* TiO2(001) (anatase, hydroxylated, terminal OH at 4.7 nm⁻²), Ti atom (in Cl3Ti; bonded to 3 Cl, and to 2 O of the surface) of the adsorbed product of the step O-H* + TiCl4 → O-TiCl3* + HCl, adsorbate coverage of 0.78 per nm²: r²SCAN ΔSCF on r²SCAN+rVV10 geometries (remark: its lab check passed, but had no case like this; the real surface's full reconstruction is left out; the product may have lower forms; less sure for a transition metal in a compound) initial-state part of the Ti 2p3/2 shift (relative to the substrate's own line) -0.40 eV